HSE06 ΔSCF on r2SCAN+rVV10 geometries gives a surface O atom (bonded to 2 Si; 0.1 Å below the surface's top heavy atom; one of 21 alike) of bare α-quartz SiO2(0001), closed by siloxane bridges (remark: its lab check passed, but had no case like this) a core-level O 1s binding energy (from the vacuum level, calibrated to one measured line) of 538.63 eV and a core-level O 1s binding-energy shift (relative to the substrate's own line) of 0.33 eV.
r2SCAN ΔSCF on r2SCAN+rVV10 geometries predicts that an O atom (in C9H21O3Ti; bonded to C and Ti) of the adsorbed product of the step O-H* + Ti(OiPr)4 → O-Ti(OiPr)3* + iPrOH on surface-hydroxylated m-HfO2(-111) (2.3 OH_t and 2.3 OH_br per nm²) (adsorbate coverage of 0.76 per nm²) (remark: its lab check passed, but had no case like this; the product may have lower forms) has a core-level O 1s binding energy (from the vacuum level of the adsorbate-free surface, calibrated to one measured line) of 536.29 eV, a core-level O 1s binding-energy shift (relative to the substrate's own line) of 1.09 eV, an initial-state part of the O 1s shift (relative to the substrate's own line) of 0.66 eV and a final-state (screening) part of the O 1s shift (relative to the substrate's own line) of 0.43 eV.